Computed values

compound & case & method & remark & result \\
\hline
chlorine-passivated Si$_{0.5}$Ge$_{0.5}$(100)-2×1 surface with a single Cl bonded to every dimer atom & etch step (*Ge)2SiCl2 → the surface without it + SiCl2(g) (SiCl2 leaving; once the site has reacted with 1 Cl2), at the Si that starts bonded to Cl at 2.03, Cl at 2.09, Ge at 2.37 and Ge at 2.43 Å, whose 2.37 Å bond breaks, whose 2.43 Å bond breaks, 1.22 nm² cell & r2SCAN+rVV10 & includes the strain of a crowded layer; one random arrangement of the alloy & zero-point correction to the reaction energy (to the separated products) -0.09 eV \\
β-Si3N4(0001) with 6.0 Cl and 6.0 NH per nm² & etch step (*N)2(*NH)SiCl + HCl(g) → (*N)(*NH)SiCl2 + *NH (HCl breaking the Si-N back bond (to *N)), 1.50 nm² cell & r2SCAN+rVV10 & the product is barely a minimum & zero-point correction to the reaction energy (from the separated reactants to the product) 0.14 eV \\
AlF$_{3}$/α-AlF$_{3}$(01-12) with one AlF$_{3}$ unit added & ligand transfer F* + Al(NMe2)3 → NMe2* + AlF(NMe2)2, which hands NMe2 to the added Al atom (originally bonded to 5 F), 1.92 nm² cell & r2SCAN+rVV10 & the product has a lower form & zero-point correction to the reaction energy (from the separated reactants to the separated products) -0.01 eV \\
Ge(111), with one H on each top Ge atom & etch step (*Ge)SiCl3 + H(g) → *Ge• + SiHCl3(g) (H• breaking the last Si-Ge back bond, from the Si side), 1.25 nm² cell & r2SCAN+rVV10 & - & zero-point correction to the reaction energy (from the separated reactants to the separated products) 0.21 eV \\
otherwise H-covered InN(000-1) & reaction SiH3* + H* → SiH4(g) (recombinative desorption) at two neighbouring top atoms (N-SiH3 and N-H), H on three top atoms in four, 1.30 nm² cell & r2SCAN+rVV10 & - & zero-point correction to the reaction energy (to the separated products) -0.19 eV \\
amorphous sp² network of BN & reaction B-N + HCl → B-Cl + H-N of one molecule with one B-N bond, at one 1.51 Å bond picked for a low product, with the attacked B bonded to 3 N, and the leaving N to 3 B at angles of 105° and 135° to the bond & r2SCAN+rVV10 & the glass is a bond-switching model; the molecule splits at another bond first & zero-point correction to the reaction energy (from the free gas and the empty glass) 0.20 eV \\
La$_{2}$Si$_{2}$O$_{7}$ glass & reaction La-O + CH3OH → La-OCH3 + H-O of one molecule with one La-O bond, at one 2.51 Å bond picked as typical, with the attacked La bonded to 7 O, and the leaving O to 1 Si and 2 La at angles of 97° and 136° to the bond & r2SCAN+rVV10 & a learned potential made the glass; other bonds change too; the molecule falls apart with no barrier & zero-point correction to the reaction energy (from the free gas and the empty glass) 0.09 eV \\
adsorbate-free m-HfO$_{2}$(001) & etch step SF4(g) → F (on 1 Hf) + F (on 2 Hf) + SF2 (on 1 O), with the surface's Hf-O parted (SF4 breaking its S-F bond), 1.06 nm² cell & r2SCAN+rVV10 & the surface is metastable, as it has a lower form & zero-point correction to the reaction energy (from the separated reactants to the product) 0.03 eV \\